Formula & Symmetry & Theory & Result \\
\hline
tetragonal Rh₄WLi₃ & No. 139 & r²SCAN & Fermi-level density of states g(E_F) in the presence of SOC 0.34 per eV per atom; atomization energy per atom with SOC 4.39 eV/atom \\
trigonal Hg₂AgRb₃F₉ & No. 164 & r²SCAN & fluorine 2p occupation number per atom 5.7; mean energy of the filled fluorine 2p states measured from the Fermi level -3.67 eV \\
monoclinic PuAcLiO₅ & No. 15 & r²SCAN & ΔE_f -2.96 eV/atom \\
triclinic Gd₂CuS₂O₁₄Te₂ & No. 2 & r²SCAN & ΔE_f -1.96 eV/atom \\
monoclinic RuLi₂O₃ & No. 12 & r²SCAN & ΔE_f -1.71 eV/atom \\
AuAlBi & P4/nmm & r²SCAN & (ρλ)_max (worst transport axis) 13.0 ×10⁻¹⁶ Ω m² \\
tetragonal AuAgY₂ & No. 123 & r²SCAN & perceptual lightness L* 70; color coordinate a* 4; color parameter b* 16; chroma C* 17 \\
Rb3La2AcTe6 & C2/m & r²SCAN+rVV10 & minimum La–Te interatomic distance 3.25 Å; minimum Ac–Te interatomic distance 3.33 Å; minimum Rb–Te interatomic distance 3.62 Å \\
tetragonal HfScAs₂ & No. 141 & r²SCAN & interband contribution to ε_2 at 0.5 eV 25; interband contribution to ε_2 at 0.75 eV 9.1; interband contribution to ε_2 at 1 eV 6.8; interband contribution to ε_2 at 1.25 eV 6.4; interband contribution to ε_2 at 1.5 eV 6.6; interband contribution to ε_2 at 2 eV 8.3 \\
tetragonal NpI₄Cl & No. 87 & r²SCAN+rVV10 & magnitude of C_Q(Cl) 16.0 MHz; highest-frequency Cl NQR line 8.19 MHz \\
MnTi(BO3)2 & R-3 & r²SCAN+U & spacing between the uppermost valence band and the next one of like spin 0.07 eV \\
orthorhombic In₂Sc & No. 62 & r²SCAN & hyperbolic spectral bandwidth Δ(ħω) 0.00 eV; mean interband ε″ (800–2500 nm) 44 \\
tetragonal Ga₃ZnMg₄ & No. 123 & r²SCAN & avg. Bader charge (Mg) 1.55 e; avg. Bader charge (Zn) -1.34 e; avg. Bader charge (Ga) -1.62 e \\
Ba6AgP2 & P-31m & r²SCAN+rVV10 & minimum Ba–P interatomic distance 3.17 Å; minimum Ba–Ag interatomic distance 3.47 Å \\
tetragonal ZrMg₁₄Ca & No. 123 & r²SCAN & interband contribution to ε_2 at 0.5 eV 92; interband contribution to ε_2 at 0.75 eV 91; interband contribution to ε_2 at 1 eV 67; interband contribution to ε_2 at 1.25 eV 47; interband contribution to ε_2 at 1.5 eV 35; interband contribution to ε_2 at 2 eV 19 \\
trigonal PaBe₂Cs₃O₆ & No. 164 & r²SCAN & theoretical direct gap E_g,dir with spin-orbit coupling included 3.27 eV \\